Simulation summary

HfZrO4 (Pc, no. 7), Ta_{Hf}-H_{i} pair, polar o-phase, (001) planes stacked Hf/Zr/Hf/Zr, q = -2 / DFT (r2SCAN) (remark: such values missed their lab check, which had only other elements) / Zr 3d binding energy shift relative to defect-free bulk in the initial-state approximation (single atom 2.7 Å from the defect centre): -0.12 eV / Zr 3d binding energy shift relative to defect-free bulk in the initial-state approximation (single atom 2.9 Å from the defect centre): -1.04 eV / Zr 3d binding energy shift relative to defect-free bulk in the initial-state approximation (single atom 3.8 Å from the defect centre): -0.43 eV / Zr 3d binding energy shift relative to defect-free bulk in the initial-state approximation (single atom 4.7 Å from the defect centre): -0.41 eV
pristine Ru(0001), band of the skeletal bend at N bonded to two C, Ru and Ta (mixed with the skeletal bend at Ta bonded to four N and three Ru; the lower in wavenumber of 2 such; 3 modes per cell) at the reacting site after the step Ta(NMe2)5 → Ta(NMe2)4* + NMe2*, in-plane cell area of 1.0 nm² / rev-vdW-DF2 (remark: such values missed their lab check in r2SCAN+rVV10; the product may have lower forms) / harmonic band position averaged over modes with intensities as weights: 461 cm^-1
hydroxylated bixbyite In2O3(111) substrate with 3.4 × 10¹⁴ bridging OH groups/cm², C atom (in C2H6GaO; bonded to 2 H, C and Ga) of the adsorbed product of the step O-GaEt2* + H2O → O-GaEt(OH)* + C2H6 (earlier: GaEt3 binds at O-H and loses Et as C2H6), adsorbed at a surface density of 0.56 × 10¹⁴ per cm² / r2SCAN+rVV10 (remark: the product may have lower forms) / r(C-H): 1.09 Å / C-C bond distance: 1.53 Å / r(C-Ga): 1.95 Å / vertical distance above the highest heavy atom of the adsorbate-free surface: 2.5 Å
Ga substituting for Ru in amorphous Ru70Ta30, site-averaged / PBEsol on r2SCAN geometries (remark: not checked against measurements; a learned potential made the glass) / formation energy of the substitutional atom, bulk Ga and Ru references: -0.49 eV